amorphous Al2O3 with 7.2 OH per nm², reaction O-[C3H9Si]* + MoF6 → O-MoF5* + [C3H9Si]F at a full inhibitor layer of (dimethylamino)trimethylsilane (bound by SiMe3(NMe2) + H* → SiC3H9* + C2H7N; 2.7 per nm²), less one molecule per cell,, 1.11 nm² cell by r2SCAN+rVV10 (remark: an unconfirmed saddle; one patch of a glass that a learned potential made; the slab has a lower form) -> reacting Si-F distance at the transition state 1.98 Å, reacting Mo-O distance at the transition state 1.97 Å, reacting Si-O distance at the transition state 1.94 Å, reacting Mo-F distance at the transition state 1.98 Å
a-SiO$_{2}$ with a surface OH coverage of 4.1 per nm², reaction O-[C3H9Si]* + WF6 → O-WF5* + [C3H9Si]F at a full inhibitor layer of (dimethylamino)trimethylsilane (bound by SiMe3(NMe2) + H* → SiC3H9* + C2H7N; 2.8 per nm²), 1.45 nm² surface unit cell by r2SCAN+rVV10 (remark: one patch of a glass that a learned potential made; the slab has a lower form) -> reacting Si-F distance at the transition state 1.92 Å, reacting W-O distance at the transition state 2.03 Å, reacting Si-O distance at the transition state 2.30 Å, reacting W-F distance at the transition state 2.02 Å